First-principles data

When the (110) facet of RuGe in Pm3̄m is calculated with learned potential, on a structure that it relaxed and DFT didn't, the OH adsorption energy from a machine learning potential (structure relaxed with that potential, not DFT) is 0.42 eV.